DFT results

## rhombohedral CoBrI [R3m]
rev-vdW-DF2 results
formation energy: -0.4 eV atom⁻¹